Computed values

We ran r2SCAN+rVV10 on rhombohedral InSe(0001)/orthorhombic SrGd₂O₄(001) and found that its interface separation energy is 0.38 J/m², its shortest distance across the interface is 2.99 angstrom and its interface dipole is 0.18 eV.